Simulation summary

Crystal	Symmetry	Case	Theory	Result
WTa3Ca3N8	R-3m, No. 166	oxygen substituting for nitrogen (6-fold site), site fraction 1/16	DFT (PBEsol)	DOS within ~0.4 eV of EF 0.382 states/eV per atom
NbVCu2Ge4	P4mm	-	vdW-DF-C09	DOS within ~0.4 eV of EF 0.323 states/eV per atom
AlV4S8	F-43m, No. 216	bromine substituting for sulfur (4-fold site), site fraction 1/16	DFT (PBEsol)	DOS within ~0.4 eV of EF 0.523 states/eV per atom; spin polarization P close to the Fermi level 9.41 %; total magnetization of the cell 2.906 μ_B; maximum atom-resolved spin moment 0.672 μ_B
Cu4Ni3Co3	P3m1, No. 156	iridium substituting for cobalt (next to 9 Co and 3 Cu), 16.7% Ir doping	DFT (PBEsol)	DOS within ~0.4 eV of EF 0.882 states/eV per atom; spin polarization P close to the Fermi level -38.98 %; total magnetization of the cell 11.37 μ_B; maximum atom-resolved spin moment 1.759 μ_B
Al5Ru6W	Cmmm, No. 65	-	DFT (PBEsol)	DOS within ~0.4 eV of EF 0.536 states/eV per atom
Mn4TiSc	F-43m, No. 216	hafnium substituting for scandium, site fraction 1/4	DFT (PBEsol)	DOS within ~0.4 eV of EF 1.209 states/eV per atom; spin polarization P close to the Fermi level 20.13 %; total magnetization of the cell 6.985 μ_B; maximum atom-resolved spin moment 0.521 μ_B
YCa6Se8	I4/mmm, No. 139	-	HISS	DOS within ~0.4 eV of EF 0.357 states/eV per atom
Al6CuRu	P2/m, No. 10	neutral vacant copper site, supercell size: 32 atoms	DFT (PBEsol)	DOS within ~0.4 eV of EF 0.435 states/eV per atom
Zr3PtCu2Al3	P31m	-	rev-vdW-DF2	DOS within ~0.4 eV of EF 0.562 states/eV per atom
Al4Y3Ge2	P31m, No. 157	arsenic substituting for germanium, site fraction 1/6	hybrid DFT (HSE06)	DOS within ~0.4 eV of EF 0.332 states/eV per atom
CoFeP4	P2/m, No. 10	-	DFT (r2SCAN)	DOS within ~0.4 eV of EF 0.228 states/eV per atom; spin polarization P close to the Fermi level 10.78 %; maximum atom-resolved spin moment 0.476 μ_B
Ba3LaRu2O9	P63/mmc	N substituting for O (6-fold site), 1 in 18	DFT (PBEsol)	DOS within ~0.4 eV of EF 0.372 states/eV per atom; spin polarization P close to the Fermi level -39.32 %; total magnetization of the cell 4.997 μ_B; maximum atom-resolved spin moment 0.868 μ_B